Computed values

We ran r²SCAN+D4+SOC on a Te_S center (next to 2 Cd and 2 Zn) in CdZnS2 (I-4m2, tetragonal) (1 in 16) and found that its substitutional energy is 1.20 eV.
We ran PBEsol on A-type Pu2O3 (remark: doubtful) and found that its density of electronic states g(E) within roughly 0.2 eV on either side of the Fermi level is 1.914 states/eV per atom and its spin polarization P close to the Fermi level is 100 %.
When a P_N center (next to 2 Ga and 2 In) in In3Ga2AlN6 (P2, monoclinic) (1 in 12) is calculated with r2SCAN, the lattice parameter a is 4.855 Å, the lattice parameter b is 4.812 Å, the unit-cell edge length c is 7.528 Å, the ⟨d⟩ from the doped site to its 4 NNs is 2.310 Å and the volumetric strain based on volume per atom is 4.886 %.
We ran r2SCAN on RuPd2NiGe2 (P4_2/nmc, tetragonal) and found that its heat of formation is -0.30 eV per atom.
When the In2GeS (110) surface (I-42d, tetragonal) (4.2 Å film) is calculated with r2SCAN, the surface energy σ is 0.40 J/m^2.
When a neutral H_i center in Al3BN2P2 (P3m1, trigonal) (32-atom cell) is calculated with r²SCAN+rVV10, the density of electronic states g(E) within roughly 0.4 eV on either side of the Fermi level is 0.051 states/eV per atom.
We ran SG4 on Al2AsN (Cm, monoclinic) and found that its heat of formation is -0.69 eV per atom.
When a Cr_Si center (site 3 of 3) in 6H-SiC (1 in 24) is calculated with PBEsol, the net magnetic moment of the simulation cell (spin only) is 2 μB and the maximum site-projected spin moment is 1.686 μB.
When a neutral Zr_I center (3-fold site) in Zr6BI12 (R-3, rhombohedral) (38-atom cell) is calculated with r2SCAN, the density of electronic states g(E) within roughly 0.4 eV on either side of the Fermi level is 0.282 states/eV per atom.
We ran HSE06 on the MnCo2Ga3 (110) surface (P4/mmm, tetragonal) (3.9 Å film) and found that its net magnetic moment μ is 1.24 Bohr magnetons per atom.
When 1T-VS2 (P-3m1, trigonal) is calculated with rVV10, the density of electronic states g(E) within roughly 0.4 eV on either side of the Fermi level is 0.622 states/eV per atom, the spin polarization P close to the Fermi level is 10.94 % and the maximum site-projected spin moment is 0.566 μB.
When a sheet of As2SSe2 (R-3m, rhombohedral) (1 layer) is calculated with HSEsol, the computed bandgap is 1.24 eV. Experimentally, bulk As2SSe2 (amorphous) has an optical gap of 1.62 eV (298 K, glass; edge at 15% transmission, 0.178 cm thick (absorption about 8 cm-1), optical transmission).
We ran PBEsol on the (010) surface of VHf3NbC5 (Imm2) (6.7 Å film) and found that its density of electronic states g(E) within roughly 0.2 eV on either side of the Fermi level is 0.280 states/eV per atom.
We ran r2SCAN on an Al_Ni center in Ni3In2Se2 shandite (1 in 12) and found that its density of electronic states g(E) within roughly 0.4 eV on either side of the Fermi level is 0.427 states/eV per atom.
When La2RhAs2 (P6_3/mmc, hexagonal) is calculated with HSEsol, the density of electronic states g(E) within roughly 0.4 eV on either side of the Fermi level is 0.451 states/eV per atom.
We ran r2SCAN on a neutral As_i center in Ga8As7Sb (P3m1, trigonal) (48-atom cell) and found that its largest atomic shift in the host crystal is 0.852 Å.